Q: What does PET-MAD-S 1.6 (machine-learned potential) give for SnGe$_3$(11-20) surface (space group R3m) (4.2 Å film, hydrogen-capped)?
A: The surface energy referenced to the bulk and molecular H$_2$ is 0.425 J/m².

Q: What does GGA-PBEsol give for a neutral Mg vacancy in Cd2MgS3 (space group P3m1) (24-atom cell, from the pure elements)?
A: The defect formation enthalpy ΔH$_f$ is 5.8 eV.

Q: What does GGA-PBE give for the $\mathrm{Zn_{Ga}}$ defect in CuPt-ordered GaInSb$_2$ (space group R3m) (1 in 7) (remark: doubtful: it includes the strain energy of another functional's geometry)?
A: The substitution energy E$_{sub}$ is 0.4 eV.

Q: What does HSE06@PBE give for a (10-10) surface slab of zinc telluride (ZnTe) (about 11 Å thick, with S for the outermost Te)?
A: The computed band gap is 2.1 eV.

Q: What does SevenNet-l3i5 (machine-learned potential) give for the neutral $\mathrm{V_{Ir}}$ defect in A15 IrNb$_3$ (32-atom cell, Nb-rich)?
A: The defect formation enthalpy ΔH$_f$ is 2.2 eV.

Task: estimate the vdW-DF-cx result for CoPtNi (space group Imm2).
Answer: net magnetization 0.9 μB/atom

Task: estimate the DFT-LDA result for TaSiC$_2$(11-20) surface (space group R3m) (6.4 Å film).
Answer: conduction band minimum below the vacuum level 4.2 eV

Task: estimate the GGA-PBE result for the $\mathrm{Si_{N}}$ defect (site 1 of 2) in In$_2$NAs (space group P3m1) (12.5% Si).
Answer: density of states N(E) averaged over approximately E$_F$ ± 0.4 eV 0.149 states/eV per atom